Simulation summary

crystal, symmetry, method, result
Fr4Pb3Cl10, I4/mmm, r2SCAN+rVV10, "electrons per atom (filled shells, Pb 6s) 1.9; band centre from the valence band top (filled shells, Pb 6s) -6.68 eV; electrons per atom (filled shells, Pb 6p) 1.3; electrons per atom (filled shells, Cl 3p) 5.6; band centre from the valence band top (filled shells, Cl 3p) -2.70 eV"
Fe, Cmcm, r²SCAN, colour CIELAB (L*) 79; colour CIELAB (a*) -2; colour CIELAB (b*) 0.00; colour CIELAB (C*) 2
tetragonal CrGeRuO₆, "P4₂nm, #102", r2SCAN+U, volume 10.0 Å³ per atom
trigonal AgAuF₆, "P312, #149", r2SCAN shifted to the HSE06 gap, refractive index at long wavelengths 2.82; electronic permittivity 7.93; refractive index at 589 nm 2.60; birefringence at long wavelengths 0.454; birefringence at 589 nm 0.316; onset of direct absorption at 1 per μm 1.54 eV
monoclinic Rh₆Ir₂Cu, "C2/m, #12", r²SCAN, volume 13.6 Å³ per atom
monoclinic Mg₂ZnIn₃, "Cm, #8", r²SCAN, unscreened plasma energy of free electrons 8.42 eV; least unscreened plasma energy over polarisations 7.59 eV; lowest plasmon 11.38 eV; plasmonic quality −ε1/ε2 at 633 nm 1.3; sunlight absorbed by an opaque piece 14 %; daylight through a 10 nm film 14 %
trigonal Rb₃Ag₂HgCl₉, "P3̄m1, #164", HSE, computed band gap 0.00 eV
Pt2Te3Se, C2/m, r2SCAN+rVV10, elastic constant (C44) 66.3 GPa; elastic constant (C55) 40.3 GPa; elastic constant (C66) 21.1 GPa; elastic constant (C15) 35.9 GPa; elastic constant (C25) 3.0 GPa; elastic constant (C35) 28.0 GPa
hexagonal Pd₅AgGa₃, "P6₃/mcm, #193", r²SCAN, nearest neighbours (Pd–Ga) 2.46 Å; nearest neighbours (Pd–Ag) 2.76 Å; nearest neighbours (Pd–Pd) 2.76 Å
V-phase Sc₂AlSi₂, -, r²SCAN, quadrupole coupling size (Al) 1.34 MHz; highest NQR line (Al) 0.401 MHz; field gradient Vzz (Si) -2.82 ×10²¹ V/m²; field gradient's asymmetry (Si) 0.23
Ni4IrCu, C2/m, r²SCAN, states at the Fermi level per eV per atom of its element (Ni 3d) 1.19; states at the Fermi level per eV per atom of its element (Ir 5d) 0.85; states at the Fermi level per eV per atom of its element (Cu 3d) 0.30
triclinic C₁₈H₂₈CuF₂N₄O₆, "P1̄, #2", HSE, sizes of the largest moments within atomic spheres (Cu) 0.71 μB